Calculated properties

Crystal  Symmetry  Functional  Remark  E_f [eV atom⁻¹]
monoclinic ordered Cd0.8Hg0.2S0.4Te0.6  Cm  DFT (PBEsol)  -  -0.38
tetragonal La2SnGe2  P4/mbm  revTPSS  doubtful: it includes the strain energy of another functional's geometry  -0.91
ZnAl2SeTe3  P1  hybrid DFT (HSE06)  -  -0.69
Mg2AuZn3  R-3m  DFT (LDA)  doubtful: it includes the strain energy of another functional's geometry  -0.29
MgRuO4  P2/c  optB86b-vdW  doubtful: it includes the strain energy of another functional's geometry  -1.66
orthorhombic Cs2ZnCl2F3  Cmmm  DFT (r2SCAN)  -  -2.20
MgB2S4  I4/m  OFR2  doubtful: it includes the strain energy of another functional's geometry  -0.71
trigonal Ru2BiO6  P-31m  mBEEF  doubtful: it includes the strain energy of another functional's geometry  -1.14
FeRh5Ga4  P4/mmm  hybrid DFT (HSE06)  doubtful: it includes the strain energy of another functional's geometry  -0.86
orthorhombic Y4CBiSb  Cmcm  mBEEF  doubtful: it includes the strain energy of another functional's geometry  -0.86
tetragonal VPtGa  I4mm  MACE-MPA-0 (machine-learned potential)  -  -0.43
orthorhombic FeCd6  Cmcm  MACE-MPA-0 (machine-learned potential)  -  0.13
TaNb3Ir5  Imm2  r²SCAN+SOC  doubtful: it includes the strain energy of another functional's geometry  -0.57
monoclinic Fe5Co3Ni2  C2/m  DFT (r2SCAN)  -  -0.12
hexagonal Ti3Fe3AsP2  P-62m  optB88-vdW  doubtful: it includes the strain energy of another functional's geometry  -0.86
orthorhombic La2NiS  Cmcm  DFT (r2SCAN)  doubtful: it includes the strain energy of another functional's geometry  -1.31
tetragonal ordered LaSe0.8S0.2  I4/mmm  r²SCAN+SOC  -  -2.29
NbPd2Al3  P4/mmm  DFT (r2SCAN)  -  -0.73
orthorhombic La5Bi4Sb  Immm  SCAN  doubtful: it includes the strain energy of another functional's geometry  -1.28
trigonal HfTiNbN3  P3m1  DFT (PBEsol)  -  -1.65
orthorhombic SrPdNiGa5  Imm2  DFT (PBEsol)  -  -0.52
tetragonal SrRhGe3  I4mm  r²SCAN+SOC  doubtful: it includes the strain energy of another functional's geometry  -0.60
tetragonal BSi2As  I-42d  PBEsol+D3(BJ)  doubtful: it includes the strain energy of another functional's geometry  -0.07
La2AgSi2  C2/m  DFT (PBEsol)  -  -0.65